{"formula": "diamond-cubic germanium", "case": "Sn_Ge-S_Ge associate, at the measured lattice, charge +2, atom: S with 3 Ge at 2.49 to 2.50 Å and 1 Sn at 2.65 Å, part of the defect", "xc": "r2SCAN ΔSCF", "remark": "such values missed their lab check, which had only other elements; one k-point can split like atoms by about 0.3 eV", "S 2p initial-state CLS vs. S_Ge (q = 0) [eV]": 1.24}